{"formula": "AlSiY", "sg": "Cmcm", "case": "neutral Si vacancy (VSi), 36-atom cell", "xc": "PBE", "density of states within about 0.4 eV of the Fermi level [states/eV per atom]": 0.337}
{"formula": "CoPdTe4", "sg": "P2/m", "case": "neutral B interstitial, under -1.6% of biaxial strain in the (001) plane ({10-10} on the underlying hexagonal axes), 24-atom cell", "xc": "PBE", "density of states within about 0.4 eV of the Fermi level [states/eV per atom]": 0.473}
{"formula": "Co5Pt4Pd", "sg": "P4/mmm", "case": "Au substituting for Pt (site 1 of 2), 25% Au", "xc": "MS2", "density of states within about 0.4 eV of the Fermi level [states/eV per atom]": 0.640, "spin polarisation near the Fermi level [%]": -39.90, "net spin moment of the cell [μB]": 10.67, "largest spin moment on one atom [μB]": 1.956}
{"formula": "Ta4Pt4S11ClSe4", "sg": "P3m1", "xc": "LDA", "density of states within about 0.4 eV of the Fermi level [states/eV per atom]": 0.415}
{"formula": "tetragonal WSi2", "sg": "I4/mmm", "case": "neutral W vacancy, 27-atom cell", "xc": "r2SCAN+rVV10", "density of states within about 0.4 eV of the Fermi level [states/eV per atom]": 0.148}
{"formula": "antifluorite Br6K2Os", "xc": "r2SCAN+rVV10", "density of states within about 0.4 eV of the Fermi level [states/eV per atom]": 0.366, "spin polarisation near the Fermi level [%]": -98.02, "largest spin moment on one atom [μB]": 1.503}
{"formula": "Li2Mg3As2Se", "sg": "P4/mmm", "case": "Sb substituting for Mg (9-fold site), 16.7% Sb", "xc": "PBE+D3(BJ)", "remark": "doubtful", "density of states within about 0.4 eV of the Fermi level [states/eV per atom]": 0.139}
{"formula": "SnSiGe2", "sg": "Fmm2", "xc": "PBE", "density of states within about 0.4 eV of the Fermi level [states/eV per atom]": 0.370, "energy of mixing from SnGe and SiGe in the Fmmm structure [meV/atom]": 20.43}